First-principles data

compound  space group  system  theory  remark  result
I-42d ZnSnSb2(101) on I-42d AgGaTe2(101), fit 2  -  -  r²SCAN+rVV10  -  interfacial dipole step Δ_dip -0.49 eV
Ca2NI  P63/mmc  mobile holes (h⁺)  r²SCAN + spin-orbit coupling  -  peak relaxation-time-normalized power factor at 300 K 9.9 ×10¹⁰ W/(m K² s); peak relaxation-time-normalized power factor at 600 K 21 ×10¹⁰ W/(m K² s)
Ca2Pt4AuSi3  P-4m2  gold-197 Mössbauer spectra  DFT-r2SCAN  -  quadrupole splitting ΔEQ of Au -0.10 mm/s; principal EFG component Vzz at the Au site -0.94 ×10²¹ V/m²; electric field gradient asymmetry η at the gold nucleus 0.00
ferroelectric lithium niobate  -  oxygen vacancy  r²SCAN with HSE06 band edges  further charges may be stable  (+2/+1) CTL below the CBM 0.83 eV
MoS2(0001) [P63/mmc] on top of GeO2(10-10) [P3121]  -  -  r²SCAN+rVV10 with HSE06 band edges  -  barrier height for holes going from MoS2 to GeO2 3.79 eV; barrier height for electrons going from GeO2 to MoS2 -0.19 eV
rubidium 2-thiobarbiturate  C2/m  for T = 300 K  DFT-r2SCAN  -  heat-capacity-weighted relative anharmonic linewidth (% of phonon frequency) 4.0
Fe2Co3Al  Cmmm  -  r²SCAN + spin-orbit coupling  -  Fe orbital moment for magnetization along the a axis 0.048 Bohr magnetons; orbital moment μL of Fe for b-axis magnetisation 0.049 Bohr magnetons
Hg2SiF5  Cm  -  r²SCAN+rVV10  -  visible light transmittance of a 10 nm film 85 %
Sc2Rh4Ir2C  I4/mmm  193Ir Mössbauer spectrum  DFT-r2SCAN  -  quadrupole splitting ΔEQ of Ir -1.67 mm/s; principal EFG component Vzz at the Ir site -10.8 ×10²¹ V/m²; electric field gradient asymmetry η at the iridium nucleus 0.00
Tl2OsBr6  I4/mmm  -  r²SCAN+rVV10  -  principal EFG component Vzz at the Os site 32.8 ×10²¹ V/m²; electric field gradient asymmetry η at the osmium nucleus 0.00; size of the Os NMR quadrupolar coupling CQ 683 MHz; highest nuclear quadrupole resonance frequency of osmium 341 MHz
TaNbAuC  R3m  -  DFT-r2SCAN  -  principal EFG component Vzz at the Au site -38.6 ×10²¹ V/m²; electric field gradient asymmetry η at the gold nucleus 0.00; size of the Au NMR quadrupolar coupling CQ 510 MHz; highest nuclear quadrupole resonance frequency of gold 255 MHz
K3Ce3US8  R-3m  -  r²SCAN+rVV10  -  width of the fully spin-polarized energy window below the VBM 2.14 eV; onset of opposite-spin states above the bottom of the conduction band 0.77 eV
Cu2HgGeTeSe3  Cm  -  r²SCAN+rVV10  -  size of the Hg NMR quadrupolar coupling CQ 72.9 MHz; highest nuclear quadrupole resonance frequency of mercury 40.4 MHz
Mn2Ni5Zn2  C2/m  -  r²SCAN + spin-orbit coupling  -  magnetocrystalline anisotropy energy per unit volume 0.16 MJ/m³; magnetic anisotropy energy (MAE) 0.015 meV per magnetic atom
RbCr5O8  C2/m  -  r²SCAN + spin-orbit coupling  -  magnetocrystalline anisotropy energy per unit volume 0.0048 MJ/m³; magnetic anisotropy energy (MAE) 0.0010 meV per magnetic atom
Ti4MoCo3  P4/mmm  -  DFT-r2SCAN  -  incompressibility 163 GPa
NiPd12Au6  R-3  -  DFT-r2SCAN  -  size of the Au NMR quadrupolar coupling CQ 15.0 MHz; highest nuclear quadrupole resonance frequency of gold 7.61 MHz
Zr7Ir3  P63mc  193Ir Mössbauer spectrum  DFT-r2SCAN  -  quadrupole splitting ΔEQ of Ir 6.39 mm/s; principal EFG component Vzz at the Ir site 41.0 ×10²¹ V/m²; electric field gradient asymmetry η at the iridium nucleus 0.25
rutile TiO2  P42/mnm  interstitial Ti, in the growth that favours it most  r²SCAN with HSE06 band edges  further charges may be stable  formation energy with the Fermi level at midgap -3.84 eV
Fe2AlSi  Pm-3m  -  DFT-r2SCAN  -  lowest plasmon energy 23.12 eV
FeZn2Ga  I4/mmm  -  r²SCAN + spin-orbit coupling  -  orbital moment of Fe for c-axis magnetisation 0.048 Bohr magnetons; orbital moment of Ga for c-axis magnetisation -0.005 Bohr magnetons; Fe orbital moment for magnetization along the a axis 0.053 Bohr magnetons; Ga orbital moment for magnetization along the a axis -0.001 Bohr magnetons
AgNbTeO6  P-31c  -  HSE06 + spin-orbit coupling  -  σa/τ (undoped, 900 K) 7.9e-05 ×10¹⁸ per Ω m s; ratio of c-axis electrical conductivity to relaxation time at 900 K without doping 1.7e-05 ×10¹⁸ per Ω m s
Be2SnGeAs4  I-4  -  DFT-r2SCAN  -  1D u_rms(Be) at 0 K 0.068 Å; 1D u_rms(Sn) at 0 K 0.036 Å; 1D u_rms(Ge) at 0 K 0.040 Å; 1D u_rms(As) at 0 K 0.040 Å
Ba6PdPt2Au  R3  gold-197 Mössbauer spectra  DFT-r2SCAN  -  quadrupole splitting ΔEQ of Au -0.56 mm/s; principal EFG component Vzz at the Au site -5.30 ×10²¹ V/m²; electric field gradient asymmetry η at the gold nucleus 0.00